| crystal | case | theory | remark | result |
|---|---|---|---|---|
| the reaction cyclo[CCHCHCHCH]* → CHCHCHCHC* on Ru(10-15) | - | rev-vdW-DF2 | this method missed its lab check | activation energy from the adsorbed reactant 0.74 eV |
| elementary step SiHCl₃* + * → SiCl₃* + H* on Rh(211) | - | r²SCAN+rVV10//rev-vdW-DF2 | the same calculation in rev-vdW-DF2 missed its lab check; it probably has a faster way to split; the slab's lower magnetic state isn't used; further bonds break past the saddle | activation energy from the adsorbed reactant 0.09 eV; transition-state energy referenced to the vapour-phase reactant -1.06 eV |
| the reaction MoO2F* → MoO2* + F* on Mo(111) | - | rev-vdW-DF2 | this method missed its lab check; the saddle has no imaginary mode on a rigid slab | activation energy from the adsorbed reactant 0.29 eV |
| elementary step HfI₃* → HfI₂* + I* on the Si-terminated (210) surface of HfSi (cell with b < c < a) | - | optB88-vdW//rev-vdW-DF2 | the same calculation in rev-vdW-DF2 missed its lab check; the top lies below the separated reactants or products | activation energy from the adsorbed reactant 0.50 eV |
| the reaction cyclo[CCHCHCCHCH]* → CHCHCCHCHC* on W(110) | - | rev-vdW-DF2 | this method missed its lab check | activation energy from the adsorbed reactant 0.71 eV |
| elementary step CHCHCHCCHCO* + * → CCHCHCCHCO* + H* on Ir(111) | - | r²SCAN+rVV10//rev-vdW-DF2 | the same calculation in rev-vdW-DF2 missed its lab check | activation energy from the adsorbed reactant 0.63 eV |
| H atom transfer from adsorbed MoH₂ to the Si-terminated (112) surface of tetragonal MoSi₂, leaving MoH* | - | r²SCAN+rVV10//rev-vdW-DF2 | the same calculation in rev-vdW-DF2 missed its lab check; the barrier may be too low, as DFT didn't follow the whole path | activation energy from the adsorbed reactant 0.71 eV |
| the reaction Al(Me-amd)* → Al* + Me-amd* on Al-terminated θ-CuAl2(001) precovered with 10.9 Al per nm² | 1.46 nm² cell, Me-amd: N,N'-dimethylacetamidinate | r²SCAN+rVV10//rev-vdW-DF2 | the same calculation in rev-vdW-DF2 missed its lab check on clean surfaces' barriers; the surface itself rearranges; the saddle has no imaginary mode on a rigid slab | activation energy from the adsorbed reactant 0.63 eV |
| decomposition of adsorbed Mo(HI)(NH)I₃ to adsorbed Mo(NH)I₃ and HI over the Mo/N-terminated (001) surface of β-Mo₂N | - | rev-vdW-DF2 | this method missed its lab check; the program warned about an electronic state; only an estimate, as no saddle converged | activation energy from the adsorbed reactant 0.20 eV |
| the reaction CCCHCHCC* → CCCHCCC* + H* on Al/Ir-terminated IrAl(110) | - | r²SCAN+rVV10//rev-vdW-DF2 | the same calculation in rev-vdW-DF2 missed its lab check; a much lower path may exist | activation energy from the adsorbed reactant 2.16 eV |
| decomposition of surface-bound SiFCH₃ to surface-bound CH₃ and SiF on silicon-terminated tetragonal WSi₂(112) | - | r²SCAN+rVV10//rev-vdW-DF2 | the same calculation in rev-vdW-DF2 missed its lab check | activation energy from the adsorbed reactant 1.22 eV |
| fragmentation of adsorbed SiH₃CH₂CHCH₂ into CH₂CHCH₂ and SiH₃ adspecies on Si-terminated NiSi₂(111) | - | r²SCAN+rVV10//rev-vdW-DF2 | the same calculation in rev-vdW-DF2 missed its lab check | activation energy from the adsorbed reactant 1.17 eV; transition-state energy referenced to the vapour-phase reactant -0.06 eV |
| SiF₂CH₃(ads) → CH₃(ads) + SiF₂(ads) on C49-TiSi₂(021) (Si termination, a < c < b) | - | r²SCAN+rVV10//rev-vdW-DF2 | the same calculation in rev-vdW-DF2 missed its lab check | activation energy from the adsorbed reactant 1.29 eV |
| fragmentation of adsorbed AlH(CH₃)Cl into AlHCl and CH₃ adspecies on Al-terminated Al₃Ti(110) | - | RPBE//rev-vdW-DF2 | the saddle is mainly another motion than the bond's breaking | activation energy from the adsorbed reactant 0.58 eV; transition-state energy referenced to the vapour-phase reactant -0.55 eV |
| the reaction Al(CH3CH(CH2)CH3)2(Cp)* → Al(CH3CH(CH2)CH3)(Cp)* + CH3CH(CH2)CH3* on Al-terminated γ-TiAl(110) | - | r²SCAN+rVV10//rev-vdW-DF2 | the same calculation in rev-vdW-DF2 missed its lab check; the saddle has no imaginary mode on a rigid slab; the slab's lower magnetic state isn't used | activation energy from the adsorbed reactant 0.01 eV; transition-state energy referenced to the vapour-phase reactant -0.95 eV |
| the reaction Rh(Me-amd)(CO)* → Rh(CO)* + Me-amd* on Al/Rh-terminated RhAl(110) | Me-amd: N,N'-dimethylacetamidinate | RPBE//rev-vdW-DF2 | - | activation energy from the adsorbed reactant 0.21 eV |
| the reaction CH3N(CH)NH2* → CH3NCH* + NH2* on Co(0001) | - | optB88-vdW//rev-vdW-DF2 | the same calculation in rev-vdW-DF2 missed its lab check | activation energy from the adsorbed reactant 0.34 eV |
| cleavage of the acetylacetonate ligand from adsorbed AlH₂(acac) on Al/Ni-terminated NiAl(110) (both fragments remaining adsorbed) | acac: acetylacetonate | r²SCAN+rVV10//rev-vdW-DF2 | the same calculation in rev-vdW-DF2 missed its lab check | activation energy from the adsorbed reactant 1.69 eV; transition-state energy referenced to the vapour-phase reactant -0.70 eV |
| the reaction CH2CHCCH* → CH2CHCC* + H* on Si-terminated PtSi(011) (axes b < a < c) | - | r²SCAN+rVV10//rev-vdW-DF2 | the same calculation in rev-vdW-DF2 missed its lab check | activation energy from the adsorbed reactant 2.10 eV; transition-state energy referenced to the vapour-phase reactant -1.22 eV |
| scission of chain-like *C6 into *CCCC and *C2 on the Al/Co-terminated (110) facet of CoAl | chain-C6: a chain of bare carbon atoms | r²SCAN+rVV10//rev-vdW-DF2 | the same calculation in rev-vdW-DF2 missed its lab check; the barrier may be too low, as DFT didn't follow the whole path; the slab's lower magnetic state isn't used | activation energy from the adsorbed reactant 1.18 eV |